Calculated properties

Q: What does PBE0-D3(BJ)/SMD//B3LYP-D4 give for the aqueous cleavage of the B-O bond of B(OH)F-OSi(OH)3 (a cluster model of borosilicate glass) by HO2⁻ (keeping its O-O bond) (3 further explicit waters, etchant at 1 mol/L, an alternative to the lowest path found, associative path) (remark: this method missed its lab check)?
A: The free energy of activation ΔG_act (25 °C, max. rise from reactants or any prior minimum) is 84.2 kJ mol⁻¹.

Q: What does LC-ωPBE-D3(BJ)/SMD//B3LYP-D4 give for the aqueous cleavage of the Si-H bond of Si(SiH3)2F-H (a cluster model of silicon) by acid hydrolysis with H3O⁺ (3 further explicit waters, etchant at 1 mol/L, associative path) (remark: this method missed its lab check; probably too high, as the hydronium must stay beside the bond)?
A: The free energy of activation ΔG_act (25 °C, max. rise from reactants or any prior minimum) is 109.7 kJ mol⁻¹ and the per-bond log10 TST rate (rate in s⁻¹) for 1 M etchant at T = 25 °C is -6.4.

Task: estimate the ωB97M-V/SMD//B3LYP-D4 result for the aqueous cleavage of the Ge-Si bond of GeH2(SiH3)-SiH3 (a cluster model of SiGe) by water (2 further explicit waters, in pure water, an alternative to the lowest path found, direct path with no adduct) (remark: this method missed its lab check; ωB97M-V's barriers for Ge and SiGe are far above those from measured etch rates).
Answer: free energy of activation ΔG_act (25 °C, max. rise from reactants or any prior minimum) 211.6 kJ mol⁻¹

Q: What does ωB97M-V/SMD//B3LYP-D4 give for the attack of F⁻(aq) that cleaves the Hf–O linkage in Hf(OSiH3)2(OH)–OSiH3 (a molecular model of hafnium silicate) (3 further explicit waters, etchant at 1 mol/L, a path on which the metal first binds the new group) (remark: this method missed its lab check; the metal has fewer neighbors than in many solids, so may react far more easily than its film; the metal may hold too few waters; ωB97M-V's barriers on metals are below measured ones; forms with a further bridge, which can be much lower, were left out)?
A: The free energy of activation ΔG_act (25 °C, max. rise from reactants or any prior minimum) is 63.5 kJ mol⁻¹ and the per-bond log10 TST rate (rate in s⁻¹) for 1 M etchant at T = 25 °C is 1.7.

Task: estimate the r2SCAN-D4/SMD//B3LYP-D4 result for the aqueous cleavage of the Si-H bond of SiH(SiH3)F-H (a cluster model of silicon) by HF (3 further explicit waters, etchant at 1 mol/L, associative path) (remark: this method missed its lab check).
Answer: free energy of activation ΔG_act (25 °C, max. rise from reactants or any prior minimum) 39.8 kJ mol⁻¹ and per-bond log10 TST rate (rate in s⁻¹) for 1 M etchant at T = 25 °C 5.8

Task: estimate the LC-ωPBE-D3(BJ)/SMD//B3LYP-D4 result for HF-induced Si–Si bond scission in the silicon model cluster Si(SiH3)(OH)2–SiH3 in the aqueous phase (1 further explicit water, etchant at 1 mol/L, associative path) (remark: this method missed its lab check).
Answer: free energy of activation ΔG_act (25 °C, max. rise from reactants or any prior minimum) 108.0 kJ mol⁻¹ and per-bond log10 TST rate (rate in s⁻¹) for 1 M etchant at T = 25 °C -6.1

Q: What does r2SCAN-D4/SMD//B3LYP-D4 give for rupture of the Si-N bond of Si(NH2)(OH)2-NHSiH3 (cluster model of silicon nitride) in aqueous solution by the anion HO2⁻ with its O-O bond kept (3 further explicit waters, etchant at 1 mol/L, an alternative to the lowest path found, associative path) (remark: this method missed its lab check; ωB97M-V's Si-N barriers are far below those from measured etch rates)?
A: The free energy of activation ΔG_act (25 °C, max. rise from reactants or any prior minimum) is 46.4 kJ mol⁻¹.

Q: What does ωB97M-V/SMD//B3LYP-D4 give for aq. H2O2 oxidation of Ge(SiH3)2(OH)-SiH3 (Ge-Si bond, SiGe cluster model) (3 further explicit waters, etchant at 1 mol/L, a second alternative to the lowest path found, multistep oxidation) (remark: this method missed its lab check; ωB97M-V's barriers for Ge and SiGe are far above those from measured etch rates)?
A: The free energy of activation ΔG_act (25 °C, max. rise from reactants or any prior minimum) is 93.2 kJ mol⁻¹.

Q: What does ωB97M-V/SMD//B3LYP-D4 give for the aqueous cleavage of the In-O bond of In(OH)2(H2O)-OSn(OH)3 (a cluster model of an oxide of In, Ga, Zn or Sn, such as IGZO or ITO) by water (3 further explicit waters, in pure water, hydrolysis) (remark: this method missed its lab check; the metal has fewer neighbors than in many solids, so may react far more easily than its film; the metal may hold too few waters; ωB97M-V's barriers on metals are below measured ones; forms with a further bridge, which can be much lower, were left out)?
A: The free energy of activation ΔG_act (25 °C, max. rise from reactants or any prior minimum) is 48.4 kJ mol⁻¹ and the log10 of the reaction rate per bond in 1/s from the Eyring equation for pure water at 25 °C is 4.3.

Task: estimate the PBE0-D3(BJ)/SMD//B3LYP-D4 result for H3O⁺-assisted cleavage of the Al–N bond by HF in water for the AlCl2(H2O)-NHAl(OH)2(H2O) cluster model of AlN (3 further explicit waters, etchant at 1 mol/L, its parts already together, a path on which the metal first binds the new group) (remark: this method missed its lab check; the metal has fewer neighbors than in many solids, so may react far more easily than its film; the metal may hold too few waters; ωB97M-V's barriers on metals are below measured ones; forms with a further bridge, which can be much lower, were left out).
Answer: free energy of activation ΔG_act (25 °C, max. rise from reactants or any prior minimum) 53.3 kJ mol⁻¹ and log10 of the reaction rate per bond in 1/s from the Eyring equation at 25 °C with the preassociated etchant complex at 1 M 3.5

Q: What does ωB97M-V/C-PCM//B3LYP-D4 give for HF-induced Si–H bond breaking in the silicon model cluster Si(SiH3)3–H in water (4 further explicit waters, etchant at 1 mol/L, associative path) (remark: this method missed its lab check)?
A: The free energy of activation ΔG_act (25 °C, max. rise from reactants or any prior minimum) is 103.3 kJ mol⁻¹ and the per-bond log10 TST rate (rate in s⁻¹) for 1 M etchant at T = 25 °C is -5.3.

Q: What does LC-ωPBE-D3(BJ)/SMD//B3LYP-D4 give for In-O bond breaking by F⁻(aq) in In2O3 modeled as an InCl2(H2O)-OIn(OH)2(H2O) cluster (3 further explicit waters, etchant at 1 mol/L, a path on which the metal first binds the new group) (remark: this method missed its lab check; the metal has fewer neighbors than in many solids, so may react far more easily than its film; the metal may hold too few waters; ωB97M-V's barriers on metals are below measured ones; forms with a further bridge, which can be much lower, were left out)?
A: The free energy of activation ΔG_act (25 °C, max. rise from reactants or any prior minimum) is 40.9 kJ mol⁻¹ and the per-bond log10 TST rate (rate in s⁻¹) for 1 M etchant at T = 25 °C is 5.6.

Q: What does ωB97M-V/SMD//B3LYP-D4 give for the aqueous cleavage of the Si-O bond of Si(OH)3-OPO(OH)2 (a cluster model of phosphosilicate glass) by HF with H3PO4 (3 further explicit waters, etchant at 1 mol/L, its parts already together, associative path) (remark: this method missed its lab check)?
A: The free energy of activation ΔG_act (25 °C, max. rise from reactants or any prior minimum) is 43.5 kJ mol⁻¹ and the log10 of the reaction rate per bond in 1/s from the Eyring equation at 25 °C with the preassociated etchant complex at 1 M is 5.2.

Task: estimate the ωB97M-V/C-PCM//B3LYP-D4 result for the aqueous cleavage of the Si-Si bond of Si(SiH3)3-SiH3 (a cluster model of silicon) by acid hydrolysis with H3O⁺ (3 further explicit waters, etchant at 1 mol/L, dissociative path) (remark: this method missed its lab check; probably too high, as the hydronium must stay beside the bond).
Answer: free energy of activation ΔG_act (25 °C, max. rise from reactants or any prior minimum) 207.9 kJ mol⁻¹ and per-bond log10 TST rate (rate in s⁻¹) for 1 M etchant at T = 25 °C -23.6

Task: estimate the r2SCAN-D4/SMD//B3LYP-D4 result for splitting of Si(OSiH3)(OH)2–CH3 (a cluster mimicking low-k organosilica) at the Si–C bond by H3PO4 under aqueous conditions (3 further explicit waters, etchant at 1 mol/L, direct path with no adduct) (remark: this method missed its lab check; a lower path may exist).
Answer: free energy of activation ΔG_act (25 °C, max. rise from reactants or any prior minimum) 164.6 kJ mol⁻¹ and per-bond log10 TST rate (rate in s⁻¹) for 1 M etchant at T = 25 °C -16.0

Task: estimate the ωB97M-V/SMD//B3LYP-D4 result for aqueous-phase Si-N cleavage by HF + HCl in Si(NH2)2(OH)-NH2 (SiN cluster model) (3 further explicit waters, etchant at 1 mol/L, its parts already together, associative path) (remark: this method missed its lab check; ωB97M-V's Si-N barriers are far below those from measured etch rates).
Answer: free energy of activation ΔG_act (25 °C, max. rise from reactants or any prior minimum) 36.2 kJ mol⁻¹ and log10 of the reaction rate per bond in 1/s from the Eyring equation at 25 °C with the preassociated etchant complex at 1 M 6.4

Task: estimate the ωB97M-V/SMD//B3LYP-D4 result for aq. H2O2 oxidation of Ga(OH)2(H2O)-AsH2 (Ga-As bond, GaAs cluster model) (3 further explicit waters, etchant at 1 mol/L, an alternative to the lowest path found, one-step oxidation) (remark: this method missed its lab check; probably too high, as this functional overestimates saddles with a long O-O bond; the metal has fewer neighbors than in many solids, so may react far more easily than its film; the metal may hold too few waters; ωB97M-V's barriers on metals are below measured ones).
Answer: free energy of activation ΔG_act (25 °C, max. rise from reactants or any prior minimum) 122.8 kJ mol⁻¹

Q: What does PBE0-D3(BJ)/SMD//B3LYP-D4 give for the aqueous cleavage of the Si-O bond of SiH2(GeH3)-OH (a cluster model of SiGe) by water (3 further explicit waters, in pure water, an alternative to the lowest path found, direct path with no adduct) (remark: this method missed its lab check)?
A: The free energy of activation ΔG_act (25 °C, max. rise from reactants or any prior minimum) is 83.7 kJ mol⁻¹.

Task: estimate the LC-ωPBE-D3(BJ)/SMD//B3LYP-D4 result for the aqueous cleavage of the Al-O bond of Al(OH)2(H2O)-OSi(OH)3 (a cluster model of a silicate of Al) by water (helped by NH3) (3 further explicit waters, etchant at 1 mol/L, hydrolysis) (remark: this method missed its lab check; the metal has fewer neighbors than in many solids, so may react far more easily than its film; the metal may hold too few waters; ωB97M-V's barriers on metals are below measured ones; forms with a further bridge, which can be much lower, were left out).
Answer: free energy of activation ΔG_act (25 °C, max. rise from reactants or any prior minimum) 70.6 kJ mol⁻¹ and per-bond log10 TST rate (rate in s⁻¹) for 1 M etchant at T = 25 °C 0.4

Q: What does r2SCAN-D4/SMD//B3LYP-D4 give for the aqueous cleavage of the Si-O bond of Si-OH at a corner of the cube Si8O12, whose other corners bear H (a cluster model of SiO2) by water (helped by H3PO4) (3 further explicit waters, etchant at 1 mol/L, associative path) (remark: this method missed its lab check)?
A: The free energy of activation ΔG_act (25 °C, max. rise from reactants or any prior minimum) is 72.7 kJ mol⁻¹ and the per-bond log10 TST rate (rate in s⁻¹) for 1 M etchant at T = 25 °C is 0.1.

Q: What does r2SCAN-D4/SMD//B3LYP-D4 give for aqueous In-P scission with OH⁻ as the etching species (In(OH)2(H2O)-PH2 cluster for InP) (4 further explicit waters, etchant at 1 mol/L, an alternative to the lowest path found, hydrolysis) (remark: this method missed its lab check; the metal has fewer neighbors than in many solids, so may react far more easily than its film; the metal may hold too few waters; ωB97M-V's barriers on metals are below measured ones)?
A: The free energy of activation ΔG_act (25 °C, max. rise from reactants or any prior minimum) is 102.9 kJ mol⁻¹.

Q: What does r2SCAN-D4/SMD//B3LYP-D4 give for the aqueous cleavage of the Si-O bond of Si(OH)F2-OH by F⁻ with NH4⁺ (3 further explicit waters, etchant at 1 mol/L, its parts already together, an alternative to the lowest path found, associative path) (remark: this method missed its lab check)?
A: The free energy of activation ΔG_act (25 °C, max. rise from reactants or any prior minimum) is 55.1 kJ mol⁻¹.

Task: estimate the PBE0-D3(BJ)/SMD//B3LYP-D4 result for aqueous-phase Si-N cleavage by HF + H3PO4 in Si(OH)3-NHSi(OH)3 (SiN cluster model) (3 further explicit waters, etchant at 1 mol/L, its parts already together, associative path) (remark: this method missed its lab check; rough, as its top isn't a saddle; ωB97M-V's Si-N barriers are far below those from measured etch rates).
Answer: free energy of activation ΔG_act (25 °C, max. rise from reactants or any prior minimum) 24.9 kJ mol⁻¹ and log10 of the reaction rate per bond in 1/s from the Eyring equation at 25 °C with the preassociated etchant complex at 1 M 8.4

Q: What does r2SCAN-D4/SMD//B3LYP-D4 give for the aqueous cleavage of the Ge-Ge bond of Ge(OH)-Ge at a corner of a ten-atom cage cut from germanium and capped with H, as on a (111) face (a cluster model of germanium) by F⁻ (3 further explicit waters, etchant at 1 mol/L, direct path with no adduct) (remark: this method missed its lab check; ωB97M-V's barriers for Ge and SiGe are far above those from measured etch rates)?
A: The free energy of activation ΔG_act (25 °C, max. rise from reactants or any prior minimum) is 121.7 kJ mol⁻¹ and the per-bond log10 TST rate (rate in s⁻¹) for 1 M etchant at T = 25 °C is -8.5.

Q: What does DLPNO-CCSD(T)/CBS//B3LYP-D4 plus ωB97M-V/SMD solvation give for the aqueous cleavage of the Si-Si bond of Si(OH)3-SiH2PH2 (a cluster model of phosphorus-doped silicon) by F⁻ (3 further explicit waters, etchant at 1 mol/L, associative path) (remark: this method missed its lab check)?
A: The free energy of activation ΔG_act (25 °C, max. rise from reactants or any prior minimum) is 43.1 kJ mol⁻¹ and the per-bond log10 TST rate (rate in s⁻¹) for 1 M etchant at T = 25 °C is 5.2.

Q: What does ωB97M-V/C-PCM//B3LYP-D4 give for HF-induced Si–Si bond scission in the silicon model cluster Si(OH)3–SiH2SiH3 in the aqueous phase (3 further explicit waters, etchant at 1 mol/L, associative path) (remark: this method missed its lab check)?
A: The free energy of activation ΔG_act (25 °C, max. rise from reactants or any prior minimum) is 73.7 kJ mol⁻¹ and the per-bond log10 TST rate (rate in s⁻¹) for 1 M etchant at T = 25 °C is -0.1.

Task: estimate the PBE0-D3(BJ)/SMD//B3LYP-D4 result for the breaking of the Sc-N bond in a cluster model of ScN, ScF2(H2O)-NHSc(OH)2(H2O), on reaction with H3PO4 in the aqueous phase (3 further explicit waters, etchant at 1 mol/L, an alternative to the lowest path found, a path on which the metal first binds the new group) (remark: this method missed its lab check; the metal has fewer neighbors than in many solids, so may react far more easily than its film; the metal may hold too few waters; ωB97M-V's barriers on metals are below measured ones; forms with a further bridge, which can be much lower, were left out).
Answer: free energy of activation ΔG_act (25 °C, max. rise from reactants or any prior minimum) 56.4 kJ mol⁻¹

Q: What does ωB97M-V/C-PCM//B3LYP-D4 give for the aqueous cleavage of the Ge-N bond of Ge(OH)3-NHGeH3 (a cluster model of germanium oxynitride) by H2O2 (keeping its O-O bond) (3 further explicit waters, etchant at 1 mol/L, associative path) (remark: this method missed its lab check)?
A: The free energy of activation ΔG_act (25 °C, max. rise from reactants or any prior minimum) is 64.8 kJ mol⁻¹ and the per-bond log10 TST rate (rate in s⁻¹) for 1 M etchant at T = 25 °C is 1.4.

Q: What does r2SCAN-D4/SMD//B3LYP-D4 give for aqueous Si-Ge scission with HF2⁻ as the etching species (Si(OH)2F-GeH3 cluster for SiGe) (3 further explicit waters, etchant at 1 mol/L, associative path) (remark: this method missed its lab check; ωB97M-V's barriers for Ge and SiGe are far above those from measured etch rates)?
A: The free energy of activation ΔG_act (25 °C, max. rise from reactants or any prior minimum) is 35.3 kJ mol⁻¹ and the per-bond log10 TST rate (rate in s⁻¹) for 1 M etchant at T = 25 °C is 6.6.

Task: estimate the r2SCAN-D4/SMD//B3LYP-D4 result for the aqueous cleavage of the Si-O bond of Si(OH)2F-OSi(OH)3 (a cluster model of SiO2) by acid hydrolysis with H3O⁺ (2 further explicit waters, etchant at 1 mol/L, associative path) (remark: this method missed its lab check; probably too high, as the hydronium must stay beside the bond).
Answer: free energy of activation ΔG_act (25 °C, max. rise from reactants or any prior minimum) 77.5 kJ mol⁻¹ and per-bond log10 TST rate (rate in s⁻¹) for 1 M etchant at T = 25 °C -0.8

Task: estimate the r2SCAN-D4/SMD//B3LYP-D4 result for the aqueous oxidation of the Si-H bond of Si-H on the dimer of a nine-atom cage cut from Si(100) and capped with H (a cluster model of silicon) by H2SO5 (3 further explicit waters, etchant at 1 mol/L, its parts already together, one-step oxidation) (remark: this method missed its lab check; B3LYP-D4 and ωB97M-V disagree, so the saddle may be misplaced).
Answer: free energy of activation ΔG_act (25 °C, max. rise from reactants or any prior minimum) 68.0 kJ mol⁻¹ and log10 of the reaction rate per bond in 1/s from the Eyring equation at 25 °C with the preassociated etchant complex at 1 M 0.9

Task: estimate the PBE0-D3(BJ)/SMD//B3LYP-D4 result for the aqueous reaction of water with the In2O3 model cluster InF2(H2O)-OIn(OH)2(H2O) that breaks the In–O bond (3 further explicit waters, in pure water, hydrolysis) (remark: this method missed its lab check; the metal has fewer neighbors than in many solids, so may react far more easily than its film; the metal may hold too few waters; ωB97M-V's barriers on metals are below measured ones; forms with a further bridge, which can be much lower, were left out).
Answer: free energy of activation ΔG_act (25 °C, max. rise from reactants or any prior minimum) 37.3 kJ mol⁻¹ and log10 of the reaction rate per bond in 1/s from the Eyring equation for pure water at 25 °C 6.3